First-principles data

crystal	space group	theory	mean distance from Rb to its 18 nearest neighbours [Å]	mean distance from Na to its 18 nearest neighbours [Å]
Rb3NaLi4O4	Pm	DFT-PBEsol	3.257	3.204